DFT results

According to r²SCAN, SmGa$_{2}$ in P6/mmm, No. 191 has a G of 64 GPa and a Young modulus of 151 GPa.
According to r²SCAN+U, a neutral O vacancy in Zn$_{2}$CoTeO$_{6}$ in C2/c, No. 15 has a change in net magnetic moment per vacancy of 0.00 μ_B.
At the r²SCAN+rVV10 level, the (101) LiCd$_{2}$InTe$_{4}$ surface in I-42m, No. 121 shows a γ$_{surf}$ of 0.45 J/m2.
According to r²SCAN, a neutral N vacancy in Ca$_{6}$GaN$_{5}$ in P6$_{3}$/mcm, No. 193 (remark: unsure) has a change in net magnetic moment per vacancy of 0.00 μ_B.
According to r²SCAN+U, the (001) Li$_{2}$Ni$_{4}$Si$_{4}$O$_{13}$ surface in P-1, No. 2 has a γ$_{surf}$ of 0.53 J/m2.
According to r²SCAN, Al$_{12}$Si in Im-3, No. 204 has a crystal density of 2.71 g/cm³, an energy relative to the most stable decomposition products of 128 meV/atom, a cohesive energy of 3.55 eV per atom and a total density of states (TDOS) at E$_{F}$ of 0.41 per eV per atom.
At the r²SCAN+U level, the (121) surface of YVO3 in Pnma shows a γ$_{surf}$ of 1.51 J/m2.
According to r²SCAN, an Ag16Al15BiSe24Te8(1-32) slab in P1 has a γ$_{surf}$ of 0.35 J/m2.